Calculated properties

With HSE, we obtain for Ti3Ir in Fm-3m a lowest optical phonon at the zone centre (negative if imaginary) of 174.3 cm⁻¹.

Calculations on HfSiC<sub>2</sub> in Pmc2<sub>1</sub> (biaxially strained by -3.6% in the (001) plane, cell otherwise fixed) with r²SCAN yield an energy relative to the unstrained cell of 53.38 meV/atom and a mean in-plane stress, positive in tension of -20.07 GPa.

With r²SCAN, we obtain for Pb<sub>3</sub>SSe<sub>2</sub> in P-3m1 a lowest optical phonon at the zone centre (negative if imaginary) of 29.23 cm⁻¹.

Calculations on La<sub>3</sub>As<sub>2</sub>Bi in P-3m1 (same cell size and shape as Y<sub>3</sub>As<sub>2</sub>Bi) with r²SCAN (remark: without LO-TO splitting) yield a highest zone-center phonon of 212 cm⁻¹.

With DFT-LDA, we obtain for zinc-blende SiGe in F-43m a volume of 21 Å³ per atom.

Calculations on CaFeO<sub>2</sub> in P4/mmm (same cell size and shape as CaCuO<sub>2</sub>) with r²SCAN yield a mean distance to the nearest neighbour of 2.059 Å and a mean distance from the Fe site to its 4 nearest neighbours of 1.916 Å.

With GGA-PBEsol, we obtain for Sc3Pd2Au in P4/mmm a bulk modulus of 121 GPa.

With HSE, we obtain for TaCo<sub>2</sub>B<sub>4</sub> in Immm a theoretical band gap of 0.0 eV.

Calculations on Ba<sub>2</sub>FeInO<sub>6</sub> in Fm-3m with r²SCAN (remark: not the ground state; doubtful: two programs disagree under PBEsol) yield a largest spin moment on one atom of 2.548 μB.

With GGA-PBEsol, we obtain for WPd<sub>2</sub> in I4/mmm a volume of 15 Å³ per atom.

Calculations on Mg<sub>2</sub>CdZn<sub>2</sub>O<sub>5</sub> in I-4m2 with GGA-PBEsol yield a theoretical smallest direct gap of 1.063 eV.

With PET-OMat-S (machine-learned potential), we obtain for YZr<sub>4</sub>O<sub>9</sub> in P1 (remark: without LO-TO splitting) a highest zone-center phonon of 588 cm⁻¹.

Calculations on Ba4As in Pm-3m with GGA-PBEsol yield a bulk modulus of 17 GPa.

Calculations on 1T-hafnium(IV) selenide (+4.5% shear, axes [1-100] and [0001]) with rVV10 (remark: without LO-TO splitting) yield a highest zone-center phonon of 206 cm⁻¹.

With HSE, we obtain for CuAsSe in P-3m1 a formation energy of -0.1 eV per atom.

Calculations on Co<sub>4</sub>CuAgAl<sub>4</sub> in Pm with PET-OMat-S (machine-learned potential) yield a formation energy of -0.1 eV per atom.